Simulation summary

Calculations on the beryllium-hydrogen pair (Be_B–H_i) in h-BN in P6_3/mmc (defect charge 0, Cs point symmetry, lattice constants taken from experiment) with HSE06 yield a d(H–N) at the defect of 1.028 Å and a H···N distance from the defect H atom to the nearest acceptor it points toward of 2.39 Å. Calculations on N on P's site next to interstitial H in zinc-blende InP in F-43m (charge +1, C3v symmetry) with r2SCAN yield a bond length r(H–N) at the defect centre (64-site cell, one-point Brillouin-zone sampling) of 1.027 Å and a net spin magnetic moment of 0 Bohr magnetons.